formula, space group, case, functional, result
trigonal SnGe7Si4, P3m1, -, GFN1-xTB (tight binding), elastic stiffness c44 23.49 GPa
trigonal Cs2LiFeF6, P-3m1, -, PBE+U, elastic stiffness c44 4.47 GPa; maximum spin magnetic moment on a single atom 4.268 μ_B
tetragonal Th2AsO2I, P4mm, -, MACE-MPA-0 (machine-learned potential), "elastic stiffness c44 34.89 GPa; Poisson's ratio νH in the Hill approximation 0.287; speed of sound (longitudinal, polycrystalline) 4.252 km s⁻¹; speed of sound (shear waves, polycrystal) 2.322 km s⁻¹; elastic-constant Debye temperature TD 279.1 K"
rhombohedral HfAu3, R-3m, -, PET-OMat-S (machine-learned potential), "elastic stiffness c44 38.79 GPa; Poisson's ratio νH in the Hill approximation 0.409; speed of sound (longitudinal, polycrystalline) 3.216 km s⁻¹; speed of sound (shear waves, polycrystal) 1.260 km s⁻¹; elastic-constant Debye temperature TD 160.2 K"
tetragonal TaAs, I41md, on the lattice of TaP, PET-MAD-S 1.6+D3(BJ) (machine-learned potential), "elastic stiffness c44 120.0 GPa; Poisson's ratio νH in the Hill approximation 0.288; speed of sound (longitudinal, polycrystalline) 5.875 km s⁻¹; speed of sound (shear waves, polycrystal) 3.204 km s⁻¹; elastic-constant Debye temperature TD 427.5 K"
Zr3N, R-3c, -, MACE-MPA-0 (machine-learned potential), elastic stiffness c44 60.02 GPa
rhombohedral BeCd3Zn3Se7, R3m, -, PET-OMAD-S (machine-learned potential), "elastic stiffness c44 19.62 GPa; Poisson's ratio νH in the Hill approximation 0.330; speed of sound (longitudinal, polycrystalline) 3.998 km s⁻¹; speed of sound (shear waves, polycrystal) 2.013 km s⁻¹; elastic-constant Debye temperature TD 233.1 K"
hexagonal InScSe3, P63/mmc, -, PBE, elastic stiffness c44 20.86 GPa; Poisson's ratio νH in the Hill approximation 0.387